DFT results

rVV10 gives neutral I_i in TiBr2I (Amm2) (supercell size: 32 atoms, reference: pure elements) a ΔEf of 0.89 eV.
r2SCAN+SOC gives neutral Vac_Mo (site 3 of 3) in NbMo5 (C2/m) (Nb-rich limit, 36-atom supercell) (remark: doubtful: it includes the strain energy of another functional's geometry) a ΔEf of 3.66 eV.
HSE06 predicts that neutral Vac_P in CsRbAuP (P21/m) (supercell size: 32 atoms, reference: pure elements) (remark: doubtful: it includes the strain energy of another functional's geometry) has a ΔEf of 2.95 eV.
r2SCAN gives neutral Pt_Fe in TaFePt2 (I4/mmm) (supercell size: 36 atoms, reference: pure elements) a ΔEf of -0.39 eV.
r2SCAN predicts that a neutral Ca vacancy in CaAuAl (P31m) (27-atom cell, from the pure elements) has a ΔEf of 2.41 eV.
BEEF-vdW predicts that neutral Ni_Pd (next to 4 Au, 4 In and 3 Pd) in PdNiAuIn2 (P3m1) (supercell size: 30 atoms, reference: pure elements) (remark: doubtful: it includes the strain energy of another functional's geometry) has a ΔEf of 0.26 eV.
PBEsol gives neutral Vac_Pt in Sc3Ru2Pt (P-3m1) (supercell size: 36 atoms, reference: pure elements) a ΔEf of 3.48 eV.
HSE06 gives neutral Vac_Ta (site 2 of 3) in Ta5Nb6Pd (Immm) (supercell size: 24 atoms, reference: pure elements) (remark: doubtful: it includes the strain energy of another functional's geometry) a ΔEf of 2.52 eV.
HSE06 gives a neutral Zr vacancy (next to 1 C and 5 N) in Zr5NbCN5 (P4/mmm) (48-atom cell, from the pure elements) (remark: doubtful: it includes the strain energy of another functional's geometry) a ΔEf of 4.37 eV.
PBEsol gives neutral In_Al (site 3 of 3) in In2Al3As5 (Cm) (supercell size: 30 atoms, reference: pure elements) a ΔEf of 0.52 eV.
r2SCAN+rVV10 predicts that a neutral Pt-on-Cu antisite (site 1 of 3) in Pt5Cu3 (P1) (24-atom cell, Cu-rich) has a ΔEf of 0.50 eV.
PET-OMat-S (machine-learned potential) predicts that neutral Vac_Se (next to 2 Cr, 1 Cu and 1 Sb) in Cu2Cr3SbSe8 (R-3m) (supercell size: 28 atoms, reference: pure elements) has a ΔEf of 1.76 eV.
MS-B86bl predicts that neutral Vac_O (5-fold site) in Mg6AlO8 (Fm-3m) (supercell size: 60 atoms, reference: pure elements) (remark: doubtful: it includes the strain energy of another functional's geometry) has a ΔEf of 0.16 eV.
PBEsol predicts that a neutral Cu-on-Sn antisite in Ag2CuSnSe4 (I-4) (32-atom cell, from the pure elements) has a ΔEf of 1.66 eV.
vdW-DF3-opt1 predicts that neutral Vac_Si in Y6Si2PTe3 (C2/m) (supercell size: 36 atoms, reference: pure elements) (remark: doubtful: it includes the strain energy of another functional's geometry) has a ΔEf of 2.44 eV.
r2SCAN+rVV10 predicts that neutral H_i in Fe3Co7Pd2 (Pmmm) (supercell size: 36 atoms, reference: pure elements) (remark: doubtful: it includes the strain energy of another functional's geometry) has a ΔEf of 0.20 eV.
r2SCAN+rVV10 gives neutral In_As (next to 1 Ga and 3 In) in In3Ga4P4As3 (R3m) (supercell size: 42 atoms, reference: pure elements) a ΔEf of 2.42 eV.
r2SCAN+D4 predicts that neutral Vac_As (site 1 of 5) in InGa2B2As5 (Cm) (supercell size: 30 atoms, reference: pure elements) (remark: doubtful: it includes the strain energy of another functional's geometry) has a ΔEf of 0.63 eV.
PBEsol gives neutral Vac_La in LaYSc2O6 (Pmn21) (supercell size: 40 atoms, reference: pure elements) a ΔEf of 12.52 eV.
r2SCAN+SOC gives neutral Vac_In (site 2 of 3) in PdIn6 (P4/mmm) (Pd-rich limit, 28-atom supercell) (remark: doubtful) a ΔEf of 0.16 eV.
BEEF-vdW gives neutral Vac_Ca (site 1 of 3) in SrCa5Ag6 (P2/m) (supercell size: 24 atoms, reference: pure elements) (remark: doubtful: it includes the strain energy of another functional's geometry) a ΔEf of 0.84 eV.
r2SCAN+SOC gives neutral Ti_Ge in TiIrGe (Pnma) (supercell size: 24 atoms, reference: pure elements) (remark: doubtful: it includes the strain energy of another functional's geometry) a ΔEf of 0.93 eV.
HSE06 predicts that neutral Al_Hf in Hf2Zr2Al3 (Cmmm) (supercell size: 28 atoms, reference: pure elements) (remark: doubtful: it includes the strain energy of another functional's geometry) has a ΔEf of 0.64 eV.
PBEsol predicts that neutral H_i in V3P (I-4) (supercell size: 32 atoms, reference: pure elements) has a ΔEf of -0.34 eV.